DFT results

DFT (r2SCAN) predicts that MgAu4Al3 [I4/mmm] has an orbital-resolved DOS at E_F for Au 5d (eV⁻¹ per Au atom) of 0.063 and an orbital-resolved DOS at E_F for Al 3p (eV⁻¹ per Al atom) of 0.23.